First-principles data

ordered Sc0.5In0.5N (#51) by PBEsol → bulk modulus 194 GPa
Mg14YSc (#123) by HSE06 → bulk modulus 39 GPa
ZrSi2O6 (#15) by MACE-MPA-0 (machine-learned potential) → bulk modulus 89 GPa
SrMnF6 (#166) by PBEsol+U → bulk modulus 67 GPa
AlPTe2Se2 (#1) by r2SCAN → bulk modulus 18 GPa
Ca3Hf2TaN6 (#12) by PET-OMat-S (machine-learned potential) → bulk modulus 176 GPa
Al5B2N7 (#160) by PBEsol → bulk modulus 225 GPa
RhPt4Al5 (P4/m) by MACE-MPA-0 (machine-learned potential) (remark: doubtful: it relaxed to a cell whose proportions differ from the given one's by over 8%) → bulk modulus 208 GPa
Li3PS3O (#8) by PBEsol → bulk modulus 35 GPa
AgCdHgAlTe4 (#82) by LDA → bulk modulus 52 GPa
Ba2Cu2O3 (#12) by PBEsol → bulk modulus 52 GPa
Li2ZnSiS2Te2 (#5) by PBEsol → bulk modulus 40 GPa